Computed values

| formula | symmetry | system | theory | remark | result |
|---|---|---|---|---|---|
| HZO | No. 7 | nearest-neighbor C(O)–Si(Hf) pair, polar orthorhombic phase, Hf and Zr in alternate (001) planes, charge -2, on the O site with 2 Hf at 2.13 to 2.25 Å and 2 Zr at 2.13 to 2.26 Å, atom: C with 1 Si at 1.82 Å, 2 Zr at 2.17 to 2.25 Å and 1 Hf at 2.29 Å, part of the defect | PBEsol ΔSCF on r²SCAN geometries | such values missed their lab check | C 1s XPS chemical shift vs. C on the O site (q = -2) 0.58 eV |
| low-density a-InGaZnO4 model with ρ = 4.75 g·cm⁻³ | - | O atom (neighbours Ga at 1.82 Å (which has 4 O), Zn at 1.92 Å (4 O), In at 2.14 Å (6 O); 3.97 Å from the defect) at interstitial H (charge -1; as H on metal; nearest metals Zn at 1.7 Å, In at 1.8 Å, Zn at 2.9 Å, In at 3.2 Å and Ga at 3.3 Å) | r2SCAN | not checked against measurements; a learned potential made the glass; usually not the lowest form at this charge; without the cell's charged background, about 0.2 eV higher per unit of positive charge; with the core hole its sign may differ | initial-state O 1s core-level binding energy shift relative to the O average in the defect-free film -0.64 eV; initial-state chemical shift of the O 1s XPS binding energy from the same atom's defect-free value -0.50 eV |
| an isolated pair of neutral Si and Ir atoms | - | lowest electronic state found | scalar-relativistic r²SCAN | - | HOMO energy at 2 Å -5.21 eV |
| calcium disilicide | No. 166 | off-center substitutional N at the Si site, Wyckoff 6c site of Si, shortest interatomic distance 2.38 Å (to Si) | RPBE + defect scattering theory | not checked against measurements | average residual resistivity per at.% over crystal directions, dilute limit 110 μΩ cm per at.% |
| molybdenum | No. 229 | vacancy-mediated silver diffusion, Mo-site substitutional–vacancy pair, vacancy also on the Mo site | PBEsol on r²SCAN geometries | not checked against measurements | migration barrier in all three dimensions 1.25 eV; E_saddle,max (solute hops) − E_min (solute–vacancy pair) 0.54 eV; solute–vacancy binding energy (positive = attractive) 0.50 eV |
| single Zn adatom on Si(111), with one CH3 on each top Si atom | - | - | PBEsol | the same calculation in r2SCAN+rVV10 missed its lab check on barriers | adatom migration barrier for hopping in the most favourable direction 0.003 eV |
| otherwise H-passivated (11-20) surface of 4H-SiC | - | gain peak (mostly the Si-H stretch of SiH3 bonded to C; the lower in wavenumber of 2 such) in the infrared difference spectrum (after less before, reacting groups only, field normal to the surface, 20 cm-1 line width) of the step SiH4(g) → SiH3* + H* (at two bonded surface atoms (bare Si and bare C)), 1.1 nm² supercell | r²SCAN+rVV10 | not checked against measurements; the product may have lower forms | IR intensity gain per cell, expressed as a single line of equal peak height 30 km/mol |
| antipolar Hf0.5Zr0.5O2, orthorhombic, SG 61 (Pbca) | - | -1% biaxial strain relative to the polar phase's (111) plane, lowest-energy orientation for this phase, one Hf16Zr16O64 SQS cell | r²SCAN+rVV10 | - | crystal volume per cation-sublattice site 32.96 Å³; mean of the two in-plane normal stresses (positive in tension) -3.3 GPa |
| (101)-oriented alpha-cristobalite SiO2 with a silanol number of 4.9 OH/nm2 (all single silanols) | - | reaction O-H* + NbF5 → O-NbF4* + HF (first ligand exchange), 1.63 nm² surface cell | transition-state theory on HSE06-D3(BJ)//r²SCAN+rVV10 with a CCSD(T) cluster correction | r2SCAN+rVV10 missed its lab check on barriers; the products lie above the transition state | lg(r/s⁻¹) per vacant site for reaction from the gas phase at 400 °C and 1 Torr 4.3; common logarithm of the rate coefficient in s⁻¹ for reaction from the adsorbed state at T = 100 °C 2.9; common logarithm of the rate coefficient in s⁻¹ for reaction from the adsorbed state at T = 200 °C 4.8; common logarithm of the rate coefficient in s⁻¹ for reaction from the adsorbed state at T = 300 °C 6.1; common logarithm of the rate coefficient in s⁻¹ for reaction from the adsorbed state at T = 400 °C 6.9 |
| clean (111) surface of copper | - | reaction HfCp(NMe2)3 → Hf(C5H5)(NMe2)2* + NMe2* (HfCp(NMe2)3 = (cyclopentadienyl)tris(dimethylamido)hafnium) at a full inhibitor layer of CF3COOH (bound by CF3COOH → C2O2F3* + ½ H2; 6.1 per nm²), 1.48 nm² surface unit cell, gas-phase pressure of 10 Pa | transition-state theory on rev-vdW-DF2//r²SCAN+rVV10 | not checked against measurements; a lower path may exist; from a constrained structure, not a true saddle; the adsorbed precursor is ionized, so this holds only at about one per cell; the final products' energy is unknown; the inhibitors move aside, over an unknown barrier; with estimated vibrations | log10(net TOF / s⁻¹) at 150 °C, without competing reactions -70.4; log10(net TOF / s⁻¹) at 250 °C, without competing reactions -58.0; log10(net TOF / s⁻¹) at 350 °C, without competing reactions -49.6 |
| InMe3 adsorbed on amorphous Al2O3 with 7.2 OH per nm² | - | coverage 0.90 per nm², intact | rev-vdW-DF2//r²SCAN+rVV10 | not checked against measurements; one small patch, and a learned potential made the glass; the surface is metastable, as it has a lower form; at best metastable, as a reacted form is lower in r2SCAN+rVV10; a bond of the surface opens | adsorption energy (negative if bound) -1.03 eV |
| alpha-quartz germania | - | Fe(Ge) | DD-RSH-CAM | this method missed its lab check on levels | spectral width of the emission at T = 300 K (e⁻ capture, initial q = 0) 0.80 eV |
| surface reaction Ta(NH)I4(ads) → Ta(HI)NI3(ads) on N-terminated ε-TaN(10-11) | - | - | r²SCAN+rVV10//rev-vdW-DF2 | the same calculation in rev-vdW-DF2 missed its lab check; probably too high; only an estimate, as no saddle converged; the top lies below the separated reactants or products | ETS − EIS, with the adsorbed reactant as initial state 1.69 eV |
| the reactant complex of the gas-phase reaction Ru(C2H5)Cp(CO)2 + cyclo[OSiH2OSiH2OSiH2OSiH2] → Ru(OSiH2OSiH2OSiH2OSiH2CH2CH3)Cp(CO)2 | - | singlet; second reactant: a molecular model of a siloxane ring of four Si; surface modeled: silica | ωB97X-D3(BJ) | - | S_rel (298 K, 1 bar, separated reactants as zero) -181.3 J/(mol K); total Hirshfeld charge of the reactant 1 fragment 0.07 e |
| thermal ALD of Ru on Ru(0001) from [RuCl2(CO)3]2, then SiH4 | - | doses: 10 Pa for 2 s then 100 Pa for 10 s, with 5 s purges | a mean-field microkinetic model on RPBE//rev-vdW-DF2 (worse than guessing on published processes) | this model missed its lab check; the model has no sink for the precursor's carbon, so any that stays limits growth; no sign that the precursor is stable; some by-products' volatility is assumed | highest temperature of the ALD window, scanned from 50 to 400 °C 400 °C |
| gaseous Al(N(CH3)2)3 | - | partial pressure 10 Pa in 100 Pa of N2 | ωB97M(2)//PBE0-D3(BJ) | not checked against measurements | common logarithm of the equilibrium monomer content at 100 °C, as a fraction of formula units -6.6; common logarithm of the equilibrium monomer content at 200 °C, as a fraction of formula units -3.7; common logarithm of the equilibrium monomer content at 300 °C, as a fraction of formula units -1.8; common logarithm of the equilibrium monomer content at 400 °C, as a fraction of formula units -0.5 |
| a-Si3N4 surface bearing 4.3 NH2 groups and 4.3 NH groups per nm² | - | reaction RuO4 → RuO4* (in which the surface's Si-N bond parts) at a full inhibitor layer of 1,2,4-triazole (bound by triazole + NH2* → C2H2N3* + NH3; 3.4 per nm²), less one molecule per cell,, 1.16 nm² surface unit cell, gas-phase pressure of 10 Pa | transition-state theory on HSE06-D3(BJ)//r²SCAN+rVV10 | not checked against measurements; from a constrained structure, not a true saddle; its edge-sharing tetrahedra may be unusually reactive; one patch of a glass that a learned potential made; the final products' energy is unknown; the slab has a lower form; with estimated vibrations | log10(net TOF / s⁻¹) at 150 °C, without competing reactions -27.4; log10(net TOF / s⁻¹) at 250 °C, without competing reactions -22.0; log10(net TOF / s⁻¹) at 350 °C, without competing reactions -18.3 |
| wurtzite-type AlN with zinc substituted on 8.33% and silicon on 8.33% of the cation sites | - | (0001) film, -2% biaxial strain, one Al40Zn4Si4N48 SQS, single-domain | PBEsol | not checked against measurements | stress-form piezoelectric constant (e33) 1.13 C/m2; stress-form piezoelectric constant (e31) -0.74 C/m2; stress-form piezoelectric constant (e15) -0.48 C/m2; substrate-clamped piezoelectric coefficient (e31,f) -1.04 C/m2 |
| gas-phase reaction GaH2(OMe) → GaH3 + HCHO | - | - | transition-state theory on ωB97M-V//PBE0-D3(BJ) | not checked against measurements; the saddle lies below the separated products | common logarithm of the unimolecular rate coefficient in the high-pressure limit (s⁻¹), 200 °C -2.9; common logarithm of the unimolecular rate coefficient in the high-pressure limit (s⁻¹), 300 °C -0.1; common logarithm of the unimolecular rate coefficient in the high-pressure limit (s⁻¹), 400 °C 1.9 |
| baddeleyite-type hafnia | - | vanadium at the hafnium position, total spin moment of 1 μB in the 0 charge state and 2 μB in the -1 charge state | HISS | such values missed their lab check | ΔE_rel at q = 0, initial geometry q = -1 1.16 eV; HR factor, q = 0, starting at the q = -1 geometry 23; effective mode energy in charge state 0, one-dimensional 0/-1 configuration coordinate 44 meV; ΔE_rel at q = -1, initial geometry q = 0 1.32 eV; HR factor, q = -1, starting at the q = 0 geometry 28; effective mode energy in charge state -1, one-dimensional 0/-1 configuration coordinate 42 meV |
| third intermediate in the aqueous cleavage of the B-O bond of B(OH)2-OSi(OH)3 (a cluster model of borosilicate glass) by HF with acetic acid | - | 3 further explicit waters, etchant at 1 mol/L, its parts already together, associative path; at this point: adduct | ωB97M-V/SMD//B3LYP-D4 | - | WBI of the B–O bond to the leaving group 0.53; intrinsic atomic orbital partial charge on the central boron atom 0.97 e; leaving O atom charge (IAO) -0.77 e; new-bond B–F Wiberg index 0.74 |
| an isolated pair of neutral Ru and Cd atoms | - | lowest electronic state found, classical scattering by the repulsive part of the potential, by centre-of-mass energy | scalar-relativistic ωB97M-V | not checked against measurements | momentum-transport cross section for collisions at 100 eV 5.11 Å²; momentum-transport cross section for collisions at 300 eV 3.24 Å²; momentum-transport cross section for collisions at 1000 eV 1.84 Å²; momentum-transport cross section for collisions at 3000 eV 1.02 Å² |
| CO adsorbed on W(110), with half a layer of O in threefold hollows (2×1) | - | coverage 0.88 per nm², intact | RPBE | - | shortest bond length between an C atom of the adsorbate and an W atom of the surface 2.04 Å |
| the aqueous cleavage of the Si-N bond of Si(OH)3-NHSiH3 (a cluster model of silicon nitride) by HF with HCl | - | 3 further explicit waters, etchant at 1 mol/L, its parts already together, associative path | ωB97M-V/SMD//B3LYP-D4 | this method missed its lab check | ΔGRC relative to isolated reactants (T = 25 °C) 4.6 kJ/mol; free energy of TS1 (Si–F formation with H transfer) relative to the isolated reactants at 25 °C 21.1 kJ/mol; Gibbs free energy of the intermediate (adduct) relative to the separated reactants at 25 °C -25.4 kJ/mol; Gibbs free energy of TS2 (Si–N bond cleavage) relative to the separated reactants at 25 °C -10.0 kJ/mol; product-complex free energy at 25 °C, referenced to the free reactants -78.7 kJ/mol |